ωB97M-V/SMD//B3LYP-D4 with 12 explicit outer waters and a learned potential's vibrations run on aqueous conversion of [Ce(C6H12NO4)(H2O)4]²⁺ (dodecahedral, doublet, ligand bound by 2 alcohol OH, 1 amine N and 1 carboxyl O, protonated at coordinated alcohol O ×2) to [Ce(C6H12NO4)(H2O)5]²⁺ (capped square antiprismatic, doublet, ligand bound by 2 alcohol OH, 1 amine N and 1 carboxyl O, protonated at coordinated alcohol O ×2), balanced by liquid water; ligand, in any protonation state: bicinate (remark: not checked against measurements; unsure by about 10 kJ/mol) finished: standard Gibbs energy difference (products − reactants) at 25 °C = 4.0 kJ/mol
PBE0-D3(BJ) on r2SCAN+rVV10 geometries run on vitreous GeS₂, one HCl molecule (remark: not checked against measurements; a learned potential made the glass; for the intact gas, which may also react with the glass) finished: insertion energy at the most favorable site (from the gas phase, negative when bound, median across 5 cells) = -0.45 eV